- LiZnTiRuO6 (space group R3, #146): r²SCAN+U largest local moment 1.44 Bohr magnetons, magnetization 0.00 T, energy gain of the FM state over the most stable alternative spin configuration -35 meV per magnetic atom
- MoMn4C2 (space group Cmcm, #63): r2SCAN meta-GGA largest local moment 3.98 Bohr magnetons, magnetization 0.00 T, absolute DOS spin polarization at E_F 0.00 %, energy gain of the FM state over the most stable alternative spin configuration -125 meV per magnetic atom
- NiZrSe5 (space group Pmn21): r²SCAN+rVV10 largest local moment 1.17 Bohr magnetons, magnetization 0.00 T, absolute DOS spin polarization at E_F 0.00 %, energy gain of the FM state over the most stable alternative spin configuration -56 meV per magnetic atom
- Ba4ZnScRuMoO12 (space group Pmmn, #59): r²SCAN+U+rVV10 largest local moment 1.51 Bohr magnetons, magnetization 0.00 T, energy gain of the FM state over the most stable alternative spin configuration -31 meV per magnetic atom
- Sr2Ni2O5 (space group Pbam, #55): r²SCAN+U largest local moment 1.18 Bohr magnetons, magnetization 0.21 T, absolute DOS spin polarization at E_F 99 %, energy gain of the FM state over the most stable alternative spin configuration 40 meV per magnetic atom
- Ti3Nb2Sb (space group Pmm2): r2SCAN meta-GGA (remark: the magnetic order is undecided) largest local moment 0.63 Bohr magnetons, magnetization 0.00 T, absolute DOS spin polarization at E_F 0.00 %, energy gain of the FM state over the most stable alternative spin configuration -2 meV per magnetic atom
- Co3Ag3Sb4 (space group Pm): r²SCAN+rVV10 (remark: the magnetic order is undecided) largest local moment 0.82 Bohr magnetons, magnetization 0.00 T, absolute DOS spin polarization at E_F 1 %
- Cu2Mg2O3 (space group Pm): r2SCAN meta-GGA largest local moment 0.58 Bohr magnetons, magnetization 0.00 T, absolute DOS spin polarization at E_F 3 %, energy gain of the FM state over the most stable alternative spin configuration -41 meV per magnetic atom